Calculated properties

An Au dopant on a Zn site (site 2 of 3) in Ba₂Zn₄In₃Sn [P4̄m2] (1 of 16 replaced) was studied in HSE12, where its density of states within about 0.4 eV of the Fermi level equals 0.332 states/eV per atom. Within PBEsol, a Se dopant on a Zn site in zincblende ZnS (1 of 27 replaced) is found to have a calculated widest gap near the Fermi level of 1.190 eV and a calculated gap between filled and empty levels of 1.190 eV. In the lab, ZnS (sphalerite, F-43m) shows a band gap of 3.8 eV (p-type). Within r2SCAN, a Fe dopant on a Mn site in ScHfMn₄ [F4̄3m] (1 of 16 replaced) (remark: doubtful) is found to have a density of states within about 0.4 eV of the Fermi level of 0.806 states/eV per atom, a spin polarisation near the Fermi level of -0.78 %, a net spin moment of the cell of 4.881 μB and a largest spin moment on one atom of 2.285 μB. A Hf dopant on a Ti site in Ti₃Se₄ [P6₃/m] (1 of 12 replaced) was studied in PBEsol, where its substitution energy equals 0.04 eV. Pd4Ni4Sn3Ge [Cm] was studied in PBEsol, where its density of states within about 0.4 eV of the Fermi level equals 0.380 states/eV per atom, its shear modulus (Hill average) equals 44.65 GPa, its Young's modulus (Hill average) equals 122.2 GPa, its highest zone-centre vibration of the computed cell equals 248.7 cm⁻¹, its energy of mixing from PdNiSn and PdNiGe in the P21/m structure equals 25.61 meV/atom and its Poisson's ratio (Hill average) equals 0.368. A neutral missing Fe atom (next to 4 Co and 10 Fe) in Fe₉Co₂Pt [P4/mmm] (24-atom simulation cell) was studied in r2SCAN, where its largest shift of a host atom equals 0.098 Å. Within PBEsol, a (010) slab of In₂SnBr₂I₂ [C2/m] (film thickness 10.8 Å) is found to have an electron affinity of 4.22 eV. Cd₄SnS₄Se [Cm] was studied in r2SCAN (remark: doubtful: the average over energy may be far from the value at the Fermi level itself, and can even change the other way), where its density of states within about 0.4 eV of the Fermi level equals 0.074 states/eV per atom.